Relaxed structures from a DFT study of interstitial Li at the Ga core of the 90° Shockley partial in GaP (F-43m)

They can include metastable forms and reference structures, such as a clean host or a free molecule. Learned potentials proposed many of the starting structures, and made any amorphous part.

The defect in the dipole's cell (Ga288LiP288, charge +1), relaxed in r2SCAN:
577
Lattice="18.8726 -18.9398 0.0166 21.1277 18.9398 -0.0294 0 0 15.4207" pbc="T T T"
P 15.071 -13.01 0.011
P 21.745 -13.01 0.008
Ga 17.303 -12.218 0.011
P 10.559 -9.855 0.022
P 17.276 -9.853 0.007
Ga 19.507 -9.068 0.006
P 19.547 -6.704 0.004
P 26.159 -6.719 0
Ga 28.376 -5.965 0.02
Ga 8.266 -5.879 0.017
Ga 21.775 -5.914 0.002
P 28.439 -3.597 0.015
P 34.831 -3.648 -0.008
P 8.176 -3.513 0.016
P 21.901 -3.548 -0.001
Ga 3.652 -2.755 0.014
Ga 17.506 -2.755 -0.002
P 17.847 -0.405 -0.002
Ga 1.041 0.402 0.018
Ga 7.545 0.4 0.014
P 34.078 2.716 0.004
P 20.344 2.762 -0.006
Ga 16.033 3.621 -0.006
Ga 22.584 3.565 -0.008
Ga 36.303 3.567 -0.011
P 22.687 5.925 -0.003
P 29.432 5.867 0.034
P 16.081 5.958 0.003
Ga 18.288 6.727 -0.003
Ga 24.926 6.706 0.003
Ga 31.677 6.691 0.001
P 11.669 9.047 -0.012
P 18.299 9.077 0.002
P 24.958 9.073 -0.001
Ga 13.878 9.81 0.025
Ga 20.508 9.87 -0.006
Ga 27.193 9.866 0.011
P 20.464 12.23 -0.009
P 27.165 12.237 -0.005
Ga 16.047 12.943 -0.007
Ga 22.679 13.021 -0.012
P 22.564 15.382 -0.021
Ga 18.121 16.15 -0.021
P 3.292 -0.399 0.072
Ga 29.417 3.477 0.089
P 13.851 12.156 0.068
Ga 30.659 -2.895 0.224
Ga 13.56 0.598 0.175
P 31.261 -0.601 0.75
Ga 11.355 0.58 1.146
P 33.326 -0.601 1.642
P 11.777 -3.429 1.789
P 10.559 2.812 1.804
P 16.319 -16.168 1.936
Ga 18.536 -15.366 1.94
P 18.425 -13.009 1.936
P 25.038 -12.978 1.915
Ga 13.913 -12.25 1.94
Ga 20.642 -12.22 1.934
P 13.91 -9.863 1.933
P 20.612 -9.861 1.931
P 27.218 -9.861 1.914
Ga 16.156 -9.068 1.937
Ga 22.826 -9.067 1.93
Ga 29.439 -9.143 1.927
P 29.431 -6.808 1.935
P 16.198 -6.695 1.939
P 22.858 -6.71 1.928
P 9.451 -6.628 1.94
Ga 18.446 -5.913 1.934
Ga 25.075 -5.938 1.925
Ga 11.713 -5.82 1.874
P 25.169 -3.576 1.921
P 18.577 -3.548 1.937
Ga 33.749 -2.924 1.933
Ga 27.382 -2.823 1.936
Ga 14.134 -2.706 1.9
Ga 20.825 -2.747 1.924
P 27.709 -0.463 1.867
P 21.154 -0.394 1.905
Ga 23.417 0.408 1.856
Ga 37.747 0.413 1.895
P 4.059 2.774 1.923
P 17.053 2.763 1.925
P 23.703 2.761 1.91
Ga 32.836 3.437 1.932
Ga 25.982 3.525 1.918
Ga 6.224 3.619 1.89
Ga 19.268 3.56 1.926
Ga 12.737 3.663 1.9
P 32.793 5.841 1.92
P 19.365 5.92 1.926
P 26.057 5.899 1.924
P 12.76 5.989 1.92
Ga 8.364 6.742 1.868
Ga 14.981 6.713 1.931
Ga 21.585 6.719 1.926
P 14.983 9.055 1.948
P 21.616 9.082 1.925
P 28.336 9.068 1.939
Ga 17.188 9.843 1.931
Ga 23.841 9.875 1.925
P 17.147 12.196 1.931
P 23.812 12.243 1.92
Ga 19.344 13.001 1.92
Ga 26.041 13.046 1.925
P 19.23 15.361 1.907
Ga 21.422 16.169 1.905
P 21.1 18.53 1.908
Ga 9.441 -9.027 1.953
Ga 31.627 -6.059 2.039
P 4.822 -3.524 1.951
Ga 7.054 -2.692 1.984
P 14.666 -0.39 1.984
Ga 4.423 0.426 1.983
Ga 16.864 0.4 1.956
Ga 28.312 6.677 1.966
P 6.727 -0.324 2.123
P 30.491 2.656 2.067
P 31.586 -3.72 2.172
Li 9.166 0.666 2.325
Ga 29.86 0.366 2.378
P 11.304 -0.345 3.486
Ga 26.604 0.385 3.746
Ga 34.295 0.388 3.716
Ga 26.116 -9.113 3.846
P 12.816 -6.631 3.834
P 21.897 -3.555 3.849
Ga 24.122 -2.767 3.845
Ga 10.756 -2.651 3.767
P 24.398 -0.409 3.819
P 36.591 -0.415 3.761
Ga 1.062 0.406 3.842
P 34.048 2.738 3.838
P 13.751 2.77 3.816
P 20.356 2.763 3.85
P 7.269 2.902 3.848
Ga 15.965 3.549 3.847
Ga 22.597 3.56 3.842
Ga 36.296 3.555 3.826
Ga 9.48 3.666 3.779
P 22.699 5.926 3.848
P 9.465 5.997 3.789
Ga 11.674 6.741 3.848
Ga 24.939 6.715 3.85
P 24.977 9.091 3.849
P 20.456 12.217 3.847
P 27.218 12.292 3.848
Ga 22.668 13.01 3.844
P 22.549 15.371 3.835
Ga 18.12 16.169 3.826
P 19.643 -16.173 3.867
Ga 21.843 -15.369 3.873
P 15.067 -13.022 3.863
P 21.741 -13.015 3.863
Ga 17.3 -12.227 3.862
Ga 23.943 -12.224 3.857
P 10.56 -9.864 3.874
P 17.278 -9.862 3.86
P 23.907 -9.874 3.856
Ga 19.508 -9.074 3.858
Ga 12.794 -9.025 3.854
P 26.118 -6.773 3.853
P 19.549 -6.712 3.856
Ga 28.337 -6.091 3.861
Ga 15.085 -5.875 3.864
Ga 21.774 -5.916 3.854
Ga 8.336 -5.778 3.875
P 28.33 -3.77 3.85
P 34.838 -3.622 3.877
P 15.185 -3.503 3.872
P 8.356 -3.358 3.878
Ga 3.629 -2.766 3.868
Ga 17.48 -2.739 3.862
P 3.294 -0.405 3.867
P 17.844 -0.392 3.916
Ga 13.53 0.402 3.873
Ga 20.098 0.406 3.865
P 27.077 2.716 3.871
P 16.047 5.907 3.857
P 29.427 5.86 3.919
Ga 18.261 6.696 3.852
Ga 31.679 6.679 3.856
P 11.665 9.075 3.854
P 18.285 9.053 3.854
Ga 13.885 9.8 3.884
Ga 20.495 9.855 3.852
Ga 27.218 9.901 3.859
P 13.867 12.136 3.925
Ga 16.047 12.959 3.865
Ga 29.402 3.471 3.985
Ga 30.446 -2.924 4.102
Ga 7.604 0.598 4.253
P 29.88 -0.615 4.646
Ga 9.939 0.574 5.176
P 27.805 -0.607 5.512
P 33.419 -0.466 5.691
Ga 37.722 0.402 5.7
P 10.521 2.819 5.679
Ga 8.371 6.734 5.74
P 21.112 18.541 5.736
P 16.297 -16.176 5.786
Ga 18.521 -15.377 5.793
P 18.417 -13.017 5.793
P 25.036 -12.971 5.799
Ga 13.946 -12.212 5.791
Ga 20.635 -12.228 5.793
P 20.605 -9.868 5.789
P 27.221 -9.863 5.774
P 13.926 -9.839 5.779
Ga 16.168 -9.059 5.785
Ga 22.818 -9.077 5.782
Ga 29.436 -9.121 5.801
Ga 9.44 -9.031 5.801
P 29.43 -6.784 5.809
P 16.209 -6.694 5.779
P 22.846 -6.722 5.783
P 9.45 -6.634 5.8
Ga 25.063 -5.964 5.782
Ga 18.454 -5.914 5.783
Ga 11.707 -5.819 5.779
P 4.794 -3.56 5.788
P 18.586 -3.553 5.779
P 25.136 -3.61 5.781
P 11.761 -3.423 5.777
Ga 27.345 -2.915 5.761
Ga 20.832 -2.753 5.779
Ga 33.73 -2.832 5.789
Ga 7.018 -2.728 5.794
Ga 14.087 -2.679 5.819
P 21.164 -0.401 5.786
Ga 4.25 0.409 5.837
Ga 16.685 0.406 5.826
Ga 23.393 0.418 5.766
P 4.058 2.774 5.787
P 17.028 2.757 5.78
P 23.686 2.769 5.778
Ga 19.257 3.547 5.773
Ga 32.919 3.544 5.805
Ga 6.231 3.629 5.806
Ga 12.727 3.577 5.751
Ga 25.95 3.552 5.774
P 12.751 5.93 5.762
P 19.358 5.911 5.778
P 26.046 5.918 5.785
P 32.842 5.912 5.782
Ga 14.964 6.692 5.788
Ga 21.581 6.707 5.775
Ga 28.298 6.701 5.821
P 14.979 9.04 5.807
P 21.611 9.07 5.777
P 28.33 9.083 5.794
Ga 17.186 9.827 5.782
Ga 23.837 9.859 5.776
P 17.153 12.18 5.781
P 23.8 12.224 5.77
Ga 19.344 13.006 5.772
Ga 26.026 13.02 5.771
P 19.229 15.37 5.758
Ga 21.423 16.176 5.761
Ga 31.636 -6.047 5.864
P 31.604 -3.705 5.949
P 6.426 -0.417 5.942
P 14.381 -0.325 5.927
P 30.685 2.703 5.927
Ga 31.283 0.408 6.232
P 9.784 -0.382 7.372
Ga 10.403 -2.678 7.618
P 24.553 -0.408 7.63
Ga 26.857 0.389 7.582
Ga 34.532 0.374 7.572
Ga 9.493 3.631 7.627
P 19.634 -16.174 7.723
Ga 21.837 -15.372 7.728
P 15.07 -13.01 7.722
P 21.745 -13.011 7.72
Ga 17.303 -12.219 7.722
Ga 23.94 -12.184 7.717
P 10.559 -9.855 7.732
P 17.276 -9.854 7.718
P 23.92 -9.837 7.712
Ga 19.507 -9.069 7.717
Ga 26.138 -9.073 7.702
Ga 12.802 -9.048 7.71
P 12.842 -6.669 7.687
P 19.547 -6.705 7.715
P 26.16 -6.719 7.711
Ga 28.376 -5.965 7.73
Ga 8.264 -5.884 7.73
Ga 15.102 -5.899 7.708
Ga 21.775 -5.914 7.712
P 28.439 -3.597 7.726
P 34.83 -3.648 7.703
P 8.176 -3.522 7.732
P 15.23 -3.538 7.702
P 21.901 -3.549 7.709
Ga 3.648 -2.757 7.728
Ga 17.501 -2.754 7.707
Ga 24.131 -2.755 7.702
P 17.836 -0.405 7.704
P 36.736 -0.422 7.66
Ga 1.032 0.401 7.733
Ga 20.07 0.406 7.69
P 27.115 2.735 7.676
P 34.077 2.716 7.714
P 7.332 2.779 7.7
P 20.341 2.761 7.704
P 13.816 2.884 7.701
Ga 16.009 3.608 7.707
Ga 22.581 3.564 7.702
Ga 36.302 3.567 7.699
P 16.075 5.949 7.714
P 22.685 5.923 7.707
P 29.432 5.867 7.744
P 9.463 5.969 7.658
Ga 11.675 6.712 7.688
Ga 18.281 6.722 7.707
Ga 24.925 6.705 7.713
Ga 31.677 6.691 7.711
P 11.669 9.049 7.699
P 18.296 9.074 7.712
P 24.956 9.071 7.71
Ga 13.878 9.811 7.736
Ga 20.505 9.867 7.705
Ga 27.192 9.864 7.722
P 20.462 12.228 7.701
P 27.163 12.233 7.706
Ga 16.047 12.943 7.704
Ga 22.676 13.018 7.699
P 22.561 15.379 7.69
Ga 18.12 16.15 7.69
P 3.276 -0.402 7.792
Ga 7.593 0.401 7.796
Ga 29.417 3.477 7.799
P 13.851 12.157 7.778
Ga 30.659 -2.895 7.935
Ga 13.393 0.586 7.934
P 31.261 -0.601 8.46
Ga 11.168 0.584 8.997
P 33.327 -0.6 9.353
P 11.774 -3.427 9.499
P 10.555 2.828 9.532
P 16.318 -16.168 9.646
P 18.425 -13.009 9.647
P 25.04 -12.979 9.625
Ga 20.642 -12.22 9.646
P 13.909 -9.862 9.644
P 20.612 -9.861 9.642
P 27.219 -9.862 9.625
Ga 16.155 -9.067 9.647
Ga 22.826 -9.067 9.642
Ga 29.44 -9.142 9.638
P 29.431 -6.807 9.645
P 16.198 -6.695 9.647
P 22.858 -6.71 9.639
Ga 18.445 -5.913 9.643
Ga 25.075 -5.939 9.636
Ga 11.711 -5.816 9.584
P 25.17 -3.576 9.631
P 18.576 -3.548 9.644
Ga 33.749 -2.923 9.643
Ga 27.383 -2.824 9.646
Ga 14.128 -2.698 9.609
Ga 20.824 -2.748 9.633
P 27.71 -0.463 9.577
P 21.154 -0.395 9.61
Ga 23.417 0.407 9.564
Ga 37.744 0.413 9.607
P 4.067 2.766 9.634
P 17.048 2.761 9.633
P 23.703 2.76 9.619
Ga 32.836 3.437 9.643
Ga 25.982 3.525 9.628
Ga 6.234 3.616 9.605
Ga 19.263 3.558 9.635
Ga 12.718 3.672 9.604
P 32.793 5.841 9.631
P 19.363 5.918 9.635
P 26.057 5.898 9.634
P 12.766 5.997 9.633
Ga 8.367 6.741 9.583
Ga 14.982 6.717 9.642
Ga 21.583 6.717 9.636
P 21.614 9.08 9.635
P 28.336 9.067 9.649
Ga 17.188 9.844 9.641
Ga 23.84 9.873 9.636
P 17.147 12.197 9.641
P 23.81 12.239 9.63
Ga 19.344 13.001 9.63
Ga 26.038 13.043 9.635
P 19.229 15.36 9.618
Ga 21.42 16.168 9.616
P 21.094 18.529 9.622
Ga 18.535 -15.366 9.651
Ga 13.912 -12.249 9.651
Ga 9.441 -9.028 9.664
P 9.452 -6.632 9.651
Ga 31.627 -6.058 9.749
P 4.82 -3.53 9.661
Ga 7.053 -2.689 9.696
P 14.642 -0.383 9.676
Ga 4.436 0.411 9.695
Ga 16.841 0.399 9.656
Ga 28.312 6.676 9.676
P 14.985 9.058 9.659
P 6.724 -0.333 9.829
P 30.491 2.656 9.778
P 31.586 -3.72 9.883
Ga 29.861 0.366 10.088
P 11.316 -0.348 11.232
Ga 34.294 0.388 11.427
P 12.815 -6.629 11.544
Ga 10.756 -2.642 11.478
P 24.397 -0.409 11.528
P 36.589 -0.414 11.473
Ga 26.604 0.385 11.456
P 34.048 2.738 11.549
P 13.75 2.767 11.518
Ga 36.296 3.555 11.537
Ga 9.479 3.659 11.474
P 9.468 5.995 11.503
P 22.548 15.37 11.545
Ga 18.12 16.169 11.537
P 19.644 -16.173 11.576
Ga 21.847 -15.373 11.578
P 15.066 -13.021 11.573
P 21.742 -13.018 11.573
Ga 17.3 -12.226 11.573
Ga 23.945 -12.225 11.565
P 10.56 -9.864 11.585
P 17.277 -9.862 11.57
P 23.908 -9.875 11.566
Ga 19.507 -9.074 11.569
Ga 26.116 -9.113 11.556
Ga 12.793 -9.024 11.565
P 26.118 -6.773 11.564
P 19.549 -6.711 11.566
Ga 28.337 -6.091 11.572
Ga 15.084 -5.876 11.573
Ga 21.774 -5.916 11.564
Ga 8.337 -5.775 11.584
P 28.33 -3.77 11.561
P 21.896 -3.555 11.559
P 34.837 -3.622 11.588
P 15.185 -3.506 11.577
P 8.359 -3.36 11.586
Ga 3.628 -2.766 11.577
Ga 24.121 -2.767 11.555
Ga 17.48 -2.741 11.57
P 3.29 -0.406 11.577
P 17.849 -0.394 11.608
Ga 1.062 0.406 11.554
Ga 13.531 0.393 11.578
Ga 20.101 0.405 11.568
P 27.077 2.716 11.581
P 20.357 2.763 11.557
P 7.281 2.89 11.55
Ga 15.96 3.547 11.555
Ga 22.597 3.56 11.551
P 16.049 5.906 11.567
P 22.699 5.926 11.557
P 29.427 5.86 11.63
Ga 11.673 6.745 11.556
Ga 18.261 6.695 11.562
Ga 24.939 6.715 11.56
Ga 31.679 6.679 11.567
P 11.666 9.078 11.565
P 18.286 9.053 11.565
P 24.977 9.09 11.559
Ga 13.886 9.802 11.594
Ga 20.496 9.855 11.562
Ga 27.218 9.902 11.569
P 13.868 12.138 11.635
P 20.455 12.216 11.557
P 27.219 12.291 11.558
Ga 16.048 12.96 11.575
Ga 22.668 13.01 11.555
Ga 29.402 3.471 11.696
Ga 30.445 -2.923 11.813
Ga 7.717 0.585 11.814
P 29.879 -0.615 12.356
Ga 9.938 0.584 12.864
P 27.804 -0.606 13.223
P 33.418 -0.466 13.402
Ga 37.723 0.402 13.412
P 10.525 2.823 13.386
Ga 12.729 3.58 13.447
Ga 8.37 6.734 13.443
P 21.113 18.541 13.447
P 16.297 -16.176 13.496
Ga 18.522 -15.377 13.501
P 18.417 -13.017 13.502
P 25.037 -12.976 13.506
Ga 13.946 -12.212 13.501
Ga 20.636 -12.228 13.5
P 20.605 -9.867 13.498
P 27.221 -9.862 13.485
P 13.926 -9.839 13.489
Ga 16.168 -9.059 13.496
Ga 22.819 -9.077 13.492
Ga 29.435 -9.121 13.511
Ga 9.441 -9.03 13.512
P 29.43 -6.784 13.52
P 16.209 -6.694 13.489
P 22.846 -6.722 13.494
P 9.45 -6.632 13.51
Ga 25.062 -5.963 13.492
Ga 18.454 -5.913 13.493
Ga 11.708 -5.817 13.491
P 4.797 -3.557 13.497
P 18.586 -3.553 13.488
P 25.135 -3.61 13.491
P 11.762 -3.421 13.488
Ga 27.344 -2.915 13.471
Ga 20.833 -2.752 13.489
Ga 33.73 -2.832 13.5
Ga 7.017 -2.716 13.493
Ga 14.092 -2.692 13.527
P 21.163 -0.4 13.493
Ga 4.275 0.405 13.534
Ga 16.724 0.406 13.525
Ga 23.392 0.418 13.475
P 4.06 2.771 13.495
P 17.036 2.76 13.486
P 23.686 2.77 13.487
Ga 32.919 3.544 13.515
Ga 6.234 3.62 13.491
Ga 19.263 3.55 13.482
Ga 25.95 3.553 13.484
P 12.755 5.932 13.47
P 19.361 5.913 13.488
P 26.046 5.919 13.495
P 32.842 5.912 13.492
Ga 14.967 6.695 13.495
Ga 21.584 6.708 13.485
Ga 28.298 6.701 13.531
P 14.98 9.042 13.517
P 21.612 9.072 13.487
P 28.331 9.084 13.504
Ga 17.187 9.829 13.492
Ga 23.838 9.861 13.486
P 17.154 12.181 13.492
P 23.802 12.225 13.481
Ga 19.345 13.007 13.483
Ga 26.028 13.023 13.479
P 19.23 15.37 13.469
Ga 21.424 16.177 13.471
Ga 31.636 -6.047 13.575
P 6.462 -0.399 13.556
P 14.437 -0.341 13.606
P 30.685 2.703 13.637
P 31.604 -3.705 13.66
Ga 31.282 0.408 13.943
P 9.79 -0.366 15.098
Ga 10.406 -2.675 15.332
P 24.552 -0.407 15.341
Ga 26.856 0.389 15.293
Ga 34.532 0.374 15.283
Ga 9.491 3.634 15.319
P 19.634 -16.174 15.432
Ga 21.835 -15.37 15.429
Ga 23.94 -12.186 15.421
P 23.92 -9.838 15.421
Ga 26.137 -9.073 15.411
Ga 12.802 -9.049 15.42
P 12.843 -6.67 15.397
Ga 15.104 -5.903 15.42
P 15.235 -3.541 15.413
Ga 24.131 -2.754 15.413
P 36.736 -0.422 15.371
Ga 20.078 0.407 15.404
P 27.114 2.735 15.386
P 7.326 2.785 15.405
P 13.837 2.907 15.403
P 9.461 5.97 15.367
Ga 11.674 6.71 15.393
